Formula	Space group	System	Functional	Remark	Result
BaSbO2Cl	Cmcm	Sn on Sb's site, in the growth that favours it most	r2SCAN with HSE06 band edges	-	charge-state +1 formation energy (EF at the VB maximum) 0.23 eV; charge-state 0 formation energy (EF at the VB maximum) 1.06 eV
ordered Mg0.25Hg0.75S	P-43m	Hg_i defect, under the most favorable growth conditions for the defect	r2SCAN+rVV10 with HSE06 band edges	further charges may be stable	defect formation enthalpy with the Fermi energy at midgap 0.34 eV
CuMg2InS4	I-42m	neutral Mg vacancy, Mg-rich	DFT (r2SCAN)	ends as Cu on Mg's site beside a vacancy of Cu	ΔEf 4.12 eV
Nd2US5	Pnma	-	DFT (r2SCAN)	4f levels left out	SOC-corrected formation energy -2.214 eV/atom
Ag1 Au1 Sc3	Cmcm	-	DFT (r2SCAN)	-	EFG Vzz (Au) -5.40 ×10²¹ V/m²; asymmetry parameter of the electric field gradient at Au 0.16; magnitude of e²qQ/h at the Au site 71.4 MHz; highest Au NQR frequency 35.8 MHz
ZrTaV4	F-43m	-	DFT (r2SCAN)	-	K/μ 7.82; vt 1.58 km/s; average sound velocity 1.80 km/s; θD 214 K
BiI3-type FeCl3	-	-	r2SCAN + SOC	-	iron orbital moment m_orb for S ∥ c 0.029 Bohr magnetons; chlorine orbital moment m_orb for S ∥ c 0.005 Bohr magnetons; iron orbital moment m_orb for S ∥ a 0.029 Bohr magnetons; chlorine orbital moment m_orb for S ∥ a 0.005 Bohr magnetons
IrCuAu	P4/nmm	197Au Mössbauer spectrum	DFT (r2SCAN)	-	nuclear quadrupole splitting of Au 0.87 mm/s; EFG Vzz (Au) 8.23 ×10²¹ V/m²; asymmetry parameter of the electric field gradient at Au 0.00